With DFT-PBE, we obtain for Sr2TiSnO6 [P4/m] a formation energy of -2.67 eV/atom.
With PET-OMat-S (machine-learned potential), we obtain for SrPtSb [P-6m2] (+1.5% (0001) biaxial strain, out-of-plane dimension fixed) a lowest optical phonon frequency at Γ (imaginary shown as negative) of 46.22 cm⁻¹.